Calculated properties

Fr2AsOCl4F (space group I4mm), -0.8% uniaxial strain along [001] by PBEsol (remark: doubtful: the cell isn't fully relaxed; without LO-TO splitting) -> highest-frequency Γ mode without LO–TO splitting 837 cm-1